crystal; symmetry; system; functional; remark; work function [eV]
ordered Hf0.5Ti0.5N; Pmmn; (001) face, 12.5 Å film; PBE; -; 3.59
B27-titanium monoboride; -; (001) face, 4.5 Å film; LDA; -; 4.08
thallium(I) oxide; -; neutral missing Tl atom (VTl) in a sheet, 36-atom cell; r²SCAN; -; 4.96
SnBi2Te4; -; I on the Te site (ITe) (6-fold site) in a sheet, 25% I; WC; doubtful; 3.96
TiIrO4; Cmmm; (100) face, 6.4 Å film; LDA; -; 6.07
GeSb2Te4; R-3m; (10-11) surface, 7.3 Å film; PBEsol; -; 4.56
antifluorite magnesium germanide; Fm-3m; (311) face, 9.6 Å film; LAK; -; 3.99
tetragonal tungsten monoboride; -; (110) face, 5.6 Å film; PBE; -; 4.73
CoPtGeSi; Pmc21; (010) face, 18.1 Å film; PBEsol; -; 4.71
ordered Ta0.5Nb0.5Al3; C2/m; (010) face, 9.6 Å film; PBEsol; -; 4.43
ordered GeS0.5Se0.5; -; neutral missing Ge atom (VGe) (next to 2 S and 1 Se) in a sheet, 32-atom cell; PBE; -; 5.01
silver; -; slab cut parallel to the (111) plane, about 12 Å thick; revPBE; -; 4.35